Relaxed structures from a DFT study of Ba on In's site in InAl7N8 (Cm)

They can include metastable forms and reference structures, such as a clean host or a free molecule. Learned potentials proposed many of the starting structures, and made any amorphous part.

A periodic cell (Al28BaIn3N32, charge -1), relaxed in r2SCAN with forces of up to 0.11 eV/Å left:
64
Lattice="-5.0701 6.3149 5.4776 5.0701 6.3149 -5.4776 -5.1002 6.3149 -5.4806" pbc="T T T"
Al -0.069 10.995 -8.189
N -0.755 9.426 -7.41
Al -2.636 9.453 -7.293
Al -2.508 12.63 -7.294
N -0.593 12.63 -7.303
Al -2.637 15.807 -7.293
In 0.028 9.466 -5.505
N 2.107 9.492 -5.484
In -5.076 12.63 -5.496
N -2.972 12.63 -5.461
Al -0.047 12.63 -5.458
Al -0.23 6.315 -5.432
N 1.883 6.315 -5.448
N -3.184 9.445 -5.439
Al -5.161 9.482 -5.407
Al -5.161 15.778 -5.407
N -3.184 15.814 -5.439
Al -2.443 7.914 -4.501
Al 2.497 7.901 -4.505
N -5.769 10.977 -4.48
Al -2.547 11.042 -4.527
N -0.675 11.138 -4.531
Al -2.547 14.217 -4.527
N -5.769 14.282 -4.48
N -0.585 7.85 -4.394
N -5.866 8.158 -4.36
N -5.866 17.101 -4.36
Al -5.095 11.024 -2.753
Al -0.065 11.083 -2.778
Al -5.095 14.235 -2.753
N -3.198 4.725 -2.726
Al 0.004 4.739 -2.67
N 1.892 4.752 -2.661
N -3.198 7.905 -2.726
Al 0.004 7.891 -2.67
N 1.892 7.878 -2.661
Al -5.139 7.95 -2.711
N -3.207 10.995 -2.735
N -3.207 14.264 -2.735
N -0.868 12.63 -2.201
N -0.735 6.315 -1.957
N -5.825 9.518 -1.932
Al -7.479 12.63 -1.873
N -5.582 12.63 -1.9
Al -2.67 12.63 -1.851
N -0.585 3.136 -1.798
Al -2.505 3.159 -1.829
Al -2.626 6.315 -1.828
Al -2.505 9.471 -1.829
N -0.585 9.494 -1.798
Ba -10.022 12.63 -0.052
N -3.169 6.315 0.024
In -5.042 9.479 -0.028
N -2.963 9.453 -0.006
N -7.547 12.63 -0.009
N -5.745 7.806 0.946
Al -2.541 4.741 0.951
Al -2.541 7.889 0.951
Al -7.514 11.03 0.977
Al -2.573 11.044 0.973
N -5.655 11.095 1.083
Al -5.135 7.862 2.699
N -3.194 4.773 2.766
N -3.194 7.857 2.766

A periodic cell (Al28BaIn3N32, charge +1), relaxed in r2SCAN with forces of up to 0.33 eV/Å left:
64
Lattice="-5.0701 6.3149 5.4776 5.0701 6.3149 -5.4776 -5.1002 6.3149 -5.4806" pbc="T T T"
Al -0.063 11.043 -8.199
N -0.755 9.476 -7.447
Al -2.641 9.477 -7.302
Al -2.521 12.64 -7.299
N -0.599 12.639 -7.299
Al -2.641 15.803 -7.302
N -2.491 6.325 -5.466
N 1.881 6.325 -5.455
In 0.012 9.51 -5.518
N 2.096 9.496 -5.477
N -2.992 12.64 -5.47
Al -0.046 12.639 -5.454
Al -0.07 6.325 -5.436
N -3.185 9.45 -5.444
N -3.185 15.83 -5.444
Al 2.474 7.902 -4.517
Al -2.421 7.974 -4.474
N -5.776 10.965 -4.473
Al -2.571 11.062 -4.529
N -0.692 11.17 -4.492
Al -2.57 14.218 -4.53
N -5.776 14.314 -4.474
N -0.576 7.843 -4.438
N -5.862 8.071 -4.432
N -5.863 17.206 -4.43
Al -5.091 11.021 -2.753
Al -0.054 11.053 -2.763
Al -5.091 14.258 -2.754
N -3.199 4.737 -2.737
Al 0.001 4.76 -2.686
N 1.889 4.762 -2.684
Al -5.133 7.921 -2.722
N -3.199 7.913 -2.737
Al 0.002 7.889 -2.686
N 1.89 7.888 -2.684
N -3.205 11.015 -2.729
N -3.205 14.263 -2.729
N -0.865 12.64 -2.088
N -0.737 6.325 -1.967
N -5.825 9.488 -1.969
Al -7.447 12.64 -1.917
N -5.575 12.64 -1.87
Al -2.515 3.168 -1.825
N -0.591 3.157 -1.808
Al -2.623 6.325 -1.828
Al -2.516 9.481 -1.824
N -0.591 9.492 -1.808
Al -2.713 12.639 -1.84
Ba -9.851 12.639 -0.093
Al -0.061 3.182 0.049
N -3.171 6.325 0.025
In 0.001 6.325 -0.015
In -5.059 9.455 -0.04
N -2.975 9.468 0.001
Al -0.061 9.468 0.049
Al -2.551 4.75 0.949
Al -2.551 7.9 0.949
N -5.762 7.795 0.985
Al -7.491 10.992 1.003
N -5.646 11.122 1.04
Al -2.597 11.062 0.961
Al -5.124 7.911 2.714
N -3.194 4.791 2.783
N -3.194 7.86 2.784

A periodic cell (Al28BaIn3N32, charge +3, atomic moments summing to 1.4 μB), relaxed in r2SCAN with forces of up to 0.33 eV/Å left:
64
Lattice="-5.0701 6.3149 5.4776 5.0701 6.3149 -5.4776 -5.1002 6.3149 -5.4806" pbc="T T T"
Al 0.061 11.021 -8.199
N -0.695 9.46 -7.474
Al -2.552 9.41 -7.311
Al -2.48 12.627 -7.259
N -0.541 12.614 -7.266
Al -4.854 9.882 -5.72
In -0.005 9.637 -5.566
N -2.655 6.414 -5.467
N -3.114 15.846 -5.456
N 2.147 9.386 -5.437
N -3.065 9.464 -5.436
N -2.937 12.638 -5.443
In -5.046 12.707 -5.42
Al -5.043 15.876 -5.422
Ba -5.296 7.017 -5.124
N 2.261 6.274 -4.93
Al -2.5 14.273 -4.579
Al -2.359 7.956 -4.454
N -5.712 10.886 -4.509
Al -2.474 11.081 -4.519
N -5.735 14.387 -4.491
N -0.364 7.856 -4.415
Al 1.703 7.974 -4.351
N -0.625 11.201 -4.408
N -5.606 17.326 -4.442
Al 0.036 4.8 -2.764
Al -5.068 11.026 -2.764
N -3.161 11.01 -2.769
Al -5.072 14.224 -2.769
N -3.158 14.277 -2.794
N -3.127 4.712 -2.665
N -3.072 7.916 -2.678
N 1.945 4.716 -2.611
Al 0.019 11.115 -2.644
Al -0.048 7.915 -2.523
N 1.874 7.893 -2.544
Al -4.865 7.903 -2.256
Al -2.532 12.655 -2.131
N -5.749 9.45 -1.996
N -5.739 12.621 -1.995
N -0.669 6.297 -1.907
Al -7.63 12.64 -1.899
N -0.699 12.68 -1.931
Al -2.464 3.133 -1.818
N -0.535 3.172 -1.845
Al -2.526 6.26 -1.777
Al -7.652 9.504 -1.796
N -0.559 9.532 -1.763
Al -2.435 9.551 -1.777
N -3.583 12.599 -0.492
Al -5.639 12.636 -0.099
N -3.111 6.291 0.045
N -2.921 9.495 0.034
In -5.022 9.573 0.036
Al -5.05 6.324 0.108
Al -2.5 7.881 0.944
Al -2.499 4.693 0.964
N -5.695 7.833 0.963
Al -7.629 11.078 0.983
N -5.741 11.188 1.038
Al -2.319 10.843 1.166
Al -5.064 7.878 2.708
N -3.172 7.892 2.736
N -3.148 4.734 2.756

A periodic cell (Al28BaIn3N32, atomic moments summing to 0.7 μB), relaxed in r2SCAN with forces of up to 0.26 eV/Å left:
64
Lattice="-5.0701 6.3149 5.4776 5.0701 6.3149 -5.4776 -5.1002 6.3149 -5.4806" pbc="T T T"
Al -0.056 11.021 -8.201
N -0.752 9.454 -7.417
Al -2.629 9.467 -7.281
Al -2.507 12.634 -7.286
N -0.593 12.634 -7.295
Al -2.628 15.8 -7.28
N -2.608 6.319 -5.453
In 0.027 9.466 -5.505
N 2.115 9.492 -5.472
In -5.077 12.634 -5.485
N -2.971 12.633 -5.453
Al -0.037 12.634 -5.465
Al -0.142 6.32 -5.404
N 1.901 6.32 -5.448
Al -5.147 9.478 -5.395
N -3.178 9.452 -5.431
Al -5.146 15.791 -5.395
N -3.177 15.815 -5.431
Al -2.463 7.913 -4.485
Al 2.524 7.91 -4.492
N -5.765 10.971 -4.468
Al -2.559 11.043 -4.527
N -0.68 11.156 -4.511
Al -2.559 14.224 -4.528
N -5.766 14.298 -4.468
N -0.597 7.845 -4.399
N -5.82 8.095 -4.394
N -5.818 17.174 -4.397
Al -0.023 11.012 -2.801
N -3.191 4.725 -2.711
Al 0.007 4.752 -2.672
N 1.899 4.756 -2.665
Al -5.127 7.932 -2.721
N -3.191 7.912 -2.71
Al 0.007 7.887 -2.671
N 1.898 7.882 -2.664
Al -5.104 11.018 -2.74
N -3.212 11 -2.728
Al -5.105 14.25 -2.741
N -3.213 14.268 -2.729
N -0.91 12.635 -2.304
N -0.729 6.319 -1.949
N -5.821 9.5 -1.938
N -5.588 12.634 -1.856
Al -2.768 12.634 -1.859
N -0.583 3.137 -1.791
Al -2.508 3.169 -1.82
Al -2.619 6.318 -1.825
Al -2.508 9.469 -1.819
N -0.584 9.501 -1.792
Al -7.478 12.634 -1.849
N -3.164 6.318 0.028
In -5.043 9.488 -0.027
N -2.954 9.461 0.008
Al -2.533 4.747 0.95
N -5.75 7.798 0.965
Al -2.533 7.889 0.95
Al -7.534 11.04 0.992
Al -2.544 11.044 0.984
N -5.668 11.11 1.079
Al -5.094 7.941 2.675
N -3.183 4.778 2.776
N -3.184 7.86 2.776
Ba -4.953 6.322 5.241

A periodic cell (Al28BaIn3N32, charge +2, atomic moments summing to 0.7 μB), relaxed in r2SCAN with forces of up to 0.24 eV/Å left:
64
Lattice="-5.0701 6.3149 5.4776 5.0701 6.3149 -5.4776 -5.1002 6.3149 -5.4806" pbc="T T T"
Al 0.075 11.007 -8.187
N -0.69 9.451 -7.454
Al -2.55 9.412 -7.316
Al -2.495 12.637 -7.296
N -0.545 12.608 -7.269
Al -2.594 15.809 -7.293
Al -4.861 9.873 -5.723
N -2.692 6.412 -5.47
In 0 9.624 -5.539
N -2.93 12.636 -5.462
N -3.092 15.836 -5.462
N 2.143 9.39 -5.425
N -3.073 9.466 -5.439
In -5.039 12.702 -5.423
Al -5.02 15.862 -5.417
Ba -5.339 7 -5.108
N 2.341 6.243 -4.891
Al -2.489 14.262 -4.578
Al -2.378 7.943 -4.459
N -5.712 10.883 -4.511
Al -2.475 11.087 -4.516
N -5.733 14.377 -4.489
N -0.438 7.882 -4.38
Al 1.677 7.868 -4.433
N -0.627 11.208 -4.406
N -5.555 17.292 -4.427
Al 0.045 4.806 -2.775
Al -5.066 11.025 -2.763
N -3.163 10.999 -2.773
Al -5.063 14.223 -2.765
N -3.154 14.274 -2.809
N -3.112 4.71 -2.661
N -3.084 7.909 -2.674
N 1.954 4.706 -2.629
N 1.853 7.906 -2.573
Al 0.008 11.125 -2.636
Al -0.045 7.932 -2.529
Al -4.874 7.898 -2.259
N -5.753 9.447 -1.998
N -5.739 12.619 -2.001
Al -2.593 12.641 -2.046
N -0.538 3.174 -1.853
N -0.663 6.302 -1.908
Al -7.624 12.637 -1.882
N -0.726 12.682 -1.93
Al -2.471 3.124 -1.81
Al -2.52 6.259 -1.776
Al -2.436 9.546 -1.781
N -0.562 9.54 -1.75
N -3.606 12.802 -0.466
Al -5.544 12.678 -0.104
N -3.109 6.287 0.045
N -2.917 9.481 0.028
In -5.017 9.59 0.035
Al -5.05 6.321 0.103
Al -2.499 7.877 0.948
Al -2.504 4.682 0.97
N -5.682 7.837 0.957
Al -7.627 11.089 0.97
N -5.735 11.211 1.025
Al -2.284 10.858 1.122
Al -5.072 7.87 2.712
N -3.174 7.886 2.739
N -3.156 4.742 2.761

A periodic cell (Al28BaIn3N32, charge +1), relaxed in r2SCAN with forces of up to 0.32 eV/Å left:
64
Lattice="-5.0701 6.3149 5.4776 5.0701 6.3149 -5.4776 -5.1002 6.3149 -5.4806" pbc="T T T"
Al -0.005 10.997 -8.166
N -0.732 9.426 -7.424
Al -2.608 9.438 -7.285
Al -2.488 12.6 -7.291
N -0.572 12.6 -7.296
Al -2.608 15.762 -7.285
In 0.045 9.402 -5.515
N 2.144 9.439 -5.451
In -5.057 12.599 -5.479
N -2.954 12.6 -5.461
Al -0.015 12.601 -5.47
N -2.788 6.285 -5.399
Al -0.007 6.285 -5.405
N -3.154 9.425 -5.439
Al -5.096 9.456 -5.412
Al -5.096 15.741 -5.412
N -3.154 15.776 -5.439
Al -2.495 7.889 -4.466
Al 2.565 7.872 -4.482
N -5.747 10.925 -4.468
Al -2.537 11.01 -4.539
N -0.655 11.102 -4.548
Al -2.537 14.189 -4.539
N -5.747 14.274 -4.468
N -0.617 7.765 -4.431
N -5.737 8.03 -4.39
N -5.737 17.168 -4.387
Al 0.006 10.962 -2.848
N -3.158 4.683 -2.678
Al 0.01 4.724 -2.689
N 1.913 4.723 -2.682
Al 0.01 7.847 -2.689
N 1.913 7.848 -2.682
Al -5.076 7.888 -2.691
N -3.158 7.888 -2.678
Al -5.097 10.981 -2.736
N -3.2 10.972 -2.733
Al -5.097 14.219 -2.736
N -3.2 14.229 -2.733
N -0.871 12.602 -2.387
N -0.701 6.286 -1.944
N -5.802 9.459 -1.948
Al -2.737 12.6 -1.905
Al -2.482 3.123 -1.809
N -0.558 3.096 -1.804
Al -2.587 6.285 -1.805
Al -2.482 9.448 -1.809
N -0.558 9.476 -1.804
Al -7.488 12.6 -1.834
N -5.593 12.6 -1.804
Ba 0.01 12.595 -0.338
N -3.142 6.285 0.041
N -2.926 9.445 0.026
In -5.026 9.483 -0.037
N -3.083 12.6 0.01
N -5.726 7.784 0.931
Al -2.515 4.715 0.956
Al -2.515 7.855 0.956
Al -7.563 10.996 1.012
Al -2.507 11.013 0.996
N -5.686 11.12 1.047
Al -5.064 7.925 2.632
N -3.167 4.746 2.785
N -3.167 7.825 2.786

A periodic cell (Al28BaIn3N32, charge +1), relaxed in r2SCAN with forces of up to 0.32 eV/Å left:
64
Lattice="-5.0701 6.3149 5.4776 5.0701 6.3149 -5.4776 -5.1002 6.3149 -5.4806" pbc="T T T"
Al -0.03 10.973 -8.076
N -0.751 9.416 -7.371
Al -2.637 9.476 -7.287
N -0.601 12.63 -7.329
Al -2.526 12.651 -7.308
Al -2.638 15.818 -7.318
N -2.808 6.379 -5.505
Al -5.115 9.5 -5.459
N 2.101 9.497 -5.484
N -2.974 12.66 -5.476
Al -0.047 12.652 -5.452
Al -0.045 6.343 -5.448
N 1.963 6.305 -5.437
N -3.171 9.505 -5.449
In 0.01 9.48 -5.445
Al -5.114 15.657 -5.447
N -3.187 15.827 -5.447
Ba -5.157 18.658 -5.362
Al -2.528 7.947 -4.526
Al 2.533 7.937 -4.517
N -5.768 8.113 -4.459
N -5.767 10.957 -4.473
Al -2.552 11.076 -4.531
N -0.679 11.18 -4.487
Al -2.55 14.227 -4.521
N -5.781 14.253 -4.456
N -0.65 7.805 -4.439
N -5.917 16.879 -4.241
Al -0.017 11.101 -2.767
N -3.201 4.74 -2.737
Al -0.038 4.78 -2.699
N 1.86 4.767 -2.668
Al -5.101 7.947 -2.73
N -3.193 7.932 -2.726
Al -0.018 7.897 -2.706
N 1.889 7.9 -2.705
Al -5.101 11.041 -2.741
N -3.189 11.046 -2.723
Al -5.108 14.217 -2.718
N -3.207 14.259 -2.724
N -0.753 12.702 -2.089
N -0.741 6.345 -1.96
N -5.829 9.494 -1.978
Al -7.549 12.666 -1.864
Al -2.638 12.658 -1.857
Al -2.503 3.171 -1.832
N -0.592 3.187 -1.825
Al -2.625 6.342 -1.831
Al -2.517 9.492 -1.832
N -0.585 9.515 -1.791
N -5.63 12.626 -1.828
N -3.176 6.321 0.014
In 0.024 6.285 -0.025
In -5.102 9.482 -0.042
N -3.007 9.455 -0.013
Al -2.54 4.756 0.944
Al -2.563 7.888 0.942
N -5.75 7.813 0.983
Al -2.679 10.984 1.008
Al -7.551 11.066 0.958
N -5.691 11.179 1.013
Al -5.084 7.931 2.724
N -3.182 4.787 2.761
N -3.176 7.902 2.751

A periodic cell (Al28BaIn3N32, atomic moments summing to 0.7 μB), relaxed in r2SCAN with forces of up to 0.18 eV/Å left:
64
Lattice="-5.0701 6.3149 5.4776 5.0701 6.3149 -5.4776 -5.1002 6.3149 -5.4806" pbc="T T T"
Al -0.014 10.992 -8.107
N -0.74 9.422 -7.418
Al -2.629 9.456 -7.298
Al -2.501 12.641 -7.308
N -0.579 12.632 -7.325
Al -2.617 15.811 -7.321
Al -0.094 6.325 -5.455
N 1.936 6.305 -5.455
N -3.159 9.469 -5.456
In 0.039 9.463 -5.491
N 2.123 9.485 -5.497
In -5.059 12.605 -5.51
N -2.956 12.642 -5.477
Al -0.03 12.638 -5.462
Al -5.105 15.684 -5.461
N -3.167 15.82 -5.452
Al -5.123 9.468 -5.436
Ba -5.033 18.739 -5.437
Al -2.469 7.917 -4.531
Al 2.547 7.913 -4.522
N -5.75 10.96 -4.489
Al -2.532 11.051 -4.542
N -0.659 11.149 -4.535
Al -2.526 14.216 -4.53
N -5.761 14.268 -4.481
N -0.596 7.822 -4.434
N -5.796 8.108 -4.422
N -5.912 16.931 -4.271
Al -5.081 11.028 -2.76
Al -0.031 11.098 -2.793
N -3.177 4.729 -2.745
Al -0.002 4.751 -2.69
N 1.891 4.757 -2.671
N -3.176 7.915 -2.736
Al 0.012 7.889 -2.707
N 1.909 7.885 -2.695
Al -5.104 7.952 -2.743
N -3.183 11.014 -2.742
Al -5.082 14.217 -2.748
N -3.191 14.257 -2.739
N -0.8 12.647 -2.152
N -0.718 6.327 -1.969
N -5.809 9.506 -1.963
Al -7.499 12.642 -1.868
N -5.588 12.625 -1.876
Al -2.624 12.636 -1.873
Al -2.482 3.156 -1.841
N -0.57 3.154 -1.823
Al -2.604 6.33 -1.839
Al -2.496 9.476 -1.845
N -0.569 9.5 -1.81
N -3.155 6.312 0.007
N -2.968 9.449 -0.019
In -5.058 9.47 -0.048
N -7.702 12.652 -0.025
Al -2.522 4.741 0.936
Al -2.542 7.881 0.938
N -5.727 7.806 0.956
Al -2.659 11.013 0.98
Al -7.496 11.052 0.953
N -5.639 11.134 1.037
Al -5.099 7.872 2.713
N -3.169 7.872 2.748
N -3.174 4.776 2.75

A periodic cell (Al56BaIn7N64, charge -1), relaxed in r2SCAN with forces of up to 0.12 eV/Å left:
128
Lattice="-10.1702 -6.3149 -0.003 10.1702 -6.3149 0.003 0.0301 -6.3149 10.9582" pbc="T T T"
N 1.921 -9.489 0.043
Al -5.296 -6.315 0.045
N -3.211 -6.315 0.032
N 2.112 -6.315 0.014
Al 5.066 -6.315 0.05
N 7.017 -6.315 0.032
N 1.92 -3.141 0.043
Al -0.063 -9.45 0.079
Al -0.063 -3.18 0.08
Al -2.548 -11.028 0.979
Al 2.661 -11.029 0.982
N -0.682 -7.968 1.025
Al -7.509 -7.916 0.98
Al -2.572 -7.878 0.956
Al 2.539 -7.895 0.962
Al 7.622 -7.917 0.982
N 4.416 -7.776 1.024
N 4.416 -4.854 1.024
Al -2.573 -4.752 0.956
N -0.683 -4.663 1.025
Al 2.539 -4.734 0.962
N -0.749 -10.792 1.123
N -5.651 -7.856 1.074
N -5.651 -4.773 1.074
N -0.749 -1.839 1.124
N -3.205 -11.069 2.789
Al 5.117 -11.058 2.8
Al -0.026 -11.007 2.774
N 1.91 -11.039 2.759
N -8.26 -7.906 2.756
Al -5.053 -7.887 2.797
N -3.153 -7.876 2.795
Al -0.024 -7.911 2.762
N 1.899 -7.916 2.77
Al 5.064 -7.877 2.77
N 6.965 -7.875 2.792
N -3.153 -4.754 2.795
Al 5.064 -4.753 2.77
Al -0.024 -4.72 2.762
N 1.899 -4.714 2.77
Al -0.027 -1.624 2.775
N -5.785 -6.315 3.529
N 4.359 -6.315 3.532
N -0.703 -9.456 3.564
N -0.704 -3.174 3.564
Al -2.498 -12.63 3.655
N -0.572 -12.63 3.676
Al 2.491 -12.63 3.654
Al -7.577 -9.469 3.656
N -5.66 -9.475 3.684
Al -2.586 -9.478 3.665
Al 2.593 -9.476 3.658
N 4.51 -9.469 3.687
Al 7.584 -9.467 3.669
Al -2.475 -6.315 3.672
N -0.562 -6.315 3.67
Al 2.475 -6.315 3.656
In 0.039 -15.768 5.487
In -5.063 -12.63 5.476
N -2.952 -12.629 5.492
Al -0.011 -12.629 5.521
N 1.943 -12.63 5.511
N -8.026 -9.469 5.49
Al -5.095 -9.473 5.522
N -3.148 -9.474 5.513
In 0.04 -9.492 5.487
N 2.144 -9.476 5.493
Al 5.075 -9.471 5.524
N 7.022 -9.471 5.516
In -5.062 -6.315 5.488
N -2.952 -6.315 5.5
Al -0.015 -6.315 5.509
N 1.941 -6.315 5.511
Al -2.518 -14.208 6.437
Al 2.559 -14.208 6.445
Al -7.608 -11.051 6.438
Al -2.518 -11.051 6.438
Al 2.559 -11.051 6.446
Al 7.649 -11.049 6.445
Al -2.521 -7.895 6.442
Al 2.562 -7.893 6.441
N -0.644 -7.805 6.445
N -0.644 -4.825 6.445
N -0.642 -14.089 6.504
N -0.643 -11.17 6.505
N -5.731 -10.937 6.49
N 4.432 -10.94 6.498
N -5.739 -8.005 6.495
N 4.439 -8.007 6.493
N -3.144 -14.237 8.238
Al -0.007 -14.191 8.249
Al 5.072 -14.235 8.24
N -8.261 -11.086 8.247
Al -0.007 -11.068 8.25
Al -5.047 -11.021 8.217
N -3.144 -11.022 8.239
Al 5.072 -11.025 8.24
N 6.969 -11.013 8.239
N -3.202 -7.931 8.235
Al -0.028 -7.863 8.189
Al 5.123 -7.924 8.219
Al -0.028 -4.766 8.189
N 1.914 -14.193 8.254
N 1.913 -11.067 8.254
N 1.909 -7.858 8.251
N -0.824 -6.314 8.773
N -0.715 -12.63 9.006
N -5.801 -9.485 8.997
N 4.369 -9.46 9
Al -2.479 -15.795 9.136
N -0.556 -15.798 9.15
Al 2.48 -15.802 9.145
Al -7.451 -12.629 9.091
N -5.557 -12.63 9.057
Al 2.601 -12.63 9.144
Al 7.552 -12.63 9.102
Al -2.48 -9.464 9.137
Al 2.48 -9.458 9.145
Al -2.619 -12.63 9.156
N 4.52 -12.63 9.152
N -0.556 -9.46 9.15
In 5.134 -15.759 10.94
Ba -9.969 -12.631 10.905
In 5.134 -9.5 10.94
N -2.947 -15.778 10.955
N -7.506 -12.63 10.953
In 0.03 -12.63 10.951
N -2.947 -9.481 10.955

A periodic cell (Al56BaIn7N64, charge +1), relaxed in r2SCAN with forces of up to 0.13 eV/Å left:
128
Lattice="-10.1702 -6.3149 -0.003 10.1702 -6.3149 0.003 0.0301 -6.3149 10.9582" pbc="T T T"
Al -0.046 -9.455 0.046
N 1.927 -9.502 0.042
N -7.559 -6.315 0.013
Al -5.091 -6.314 0.037
N -3.139 -6.315 0.028
N 2.11 -6.315 0.009
Al 5.035 -6.315 0.043
N 6.983 -6.315 0.03
N -2.965 -3.161 -0.002
Al -0.046 -3.173 0.046
N 1.927 -3.128 0.042
Al -2.585 -11.049 0.964
Al 2.694 -10.984 1.008
Al -7.477 -7.96 1.005
N -0.661 -7.997 1.025
Al -2.547 -7.895 0.961
Al 2.536 -7.889 0.965
Al 7.587 -7.895 0.966
N -5.631 -7.818 1.036
N 4.411 -7.783 1.023
N -5.63 -4.81 1.036
N 4.412 -4.846 1.022
Al -2.546 -4.735 0.961
Al 2.536 -4.74 0.965
N -0.66 -4.632 1.024
N -0.751 -10.875 1.062
N -0.749 -1.75 1.057
N 1.914 -11.041 2.745
N -8.257 -7.905 2.742
N -3.201 -11.07 2.776
Al -0.018 -11.029 2.774
Al -5.049 -7.881 2.791
N -3.15 -7.876 2.782
Al -0.009 -7.909 2.765
N 1.904 -7.915 2.771
Al 5.062 -7.876 2.769
N 6.969 -7.875 2.778
Al 10.151 -7.917 2.775
N -3.15 -4.754 2.782
Al 5.062 -4.754 2.769
Al -5.049 -4.749 2.791
Al -0.008 -4.72 2.765
N 1.904 -4.715 2.771
N -0.705 -9.47 3.532
N -5.784 -6.315 3.517
N 4.364 -6.315 3.531
N -0.706 -3.16 3.531
Al -2.503 -12.63 3.652
N -0.571 -12.63 3.662
Al 2.5 -12.63 3.655
Al -7.578 -9.476 3.662
N -5.661 -9.468 3.672
Al -2.596 -9.48 3.658
Al 2.592 -9.469 3.665
N 4.509 -9.476 3.674
Al 7.574 -9.465 3.661
Al -2.478 -6.315 3.669
N -0.562 -6.315 3.672
Al 2.482 -6.315 3.66
In -5.057 -12.63 5.473
N -2.946 -12.63 5.486
Al -0.006 -12.63 5.517
N 1.944 -12.63 5.502
In 5.102 -12.63 5.485
In -10.148 -9.468 5.477
N -8.041 -9.474 5.49
Al -5.094 -9.474 5.517
N -3.142 -9.474 5.506
In 0.022 -9.478 5.481
N 2.129 -9.472 5.494
Al 5.076 -9.47 5.52
N 7.028 -9.471 5.509
N -2.957 -6.315 5.493
Al -0.008 -6.315 5.513
N 1.94 -6.315 5.514
Al -2.513 -14.208 6.429
Al 2.558 -14.209 6.439
Al -7.606 -11.051 6.432
Al -2.513 -11.052 6.429
Al 2.559 -11.051 6.439
Al 7.633 -11.051 6.441
Al -2.538 -7.893 6.438
Al 2.565 -7.894 6.435
N -0.636 -14.095 6.495
N -0.637 -11.165 6.495
N -5.729 -10.941 6.494
N 4.432 -10.937 6.491
N -5.738 -8.009 6.488
N 4.441 -8.004 6.497
N -0.652 -7.783 6.482
N -0.653 -4.847 6.482
N -3.134 -14.236 8.236
Al 0.007 -14.189 8.237
Al 5.07 -14.232 8.231
Al 0.007 -11.071 8.237
Al 10.157 -11.057 8.212
Al -5.032 -11.015 8.215
N -3.134 -11.024 8.237
Al 5.07 -11.028 8.231
N 6.975 -11.02 8.241
N -3.196 -7.925 8.238
Al -0.013 -7.89 8.211
Al 5.138 -7.931 8.218
N 1.921 -14.199 8.251
N -8.253 -11.097 8.264
N 1.92 -11.062 8.251
N 1.917 -7.849 8.267
N -0.819 -6.316 8.899
N -0.691 -12.63 9.001
N -5.789 -9.485 8.995
N 4.381 -9.46 8.997
Al -2.477 -15.796 9.131
N -0.549 -15.798 9.15
Al 2.498 -15.796 9.139
Al -7.408 -12.63 9.05
N -5.534 -12.63 9.099
Al -2.582 -12.63 9.133
Al 2.601 -12.63 9.135
N 4.52 -12.63 9.145
Al 7.505 -12.63 9.124
Al -2.476 -9.465 9.131
N -0.549 -9.463 9.149
Al 2.498 -9.464 9.139
Ba -9.802 -12.624 10.902
In 5.143 -9.505 10.932
In -5.026 -9.438 10.929
N -2.936 -15.784 10.956
In 0.029 -12.629 10.952
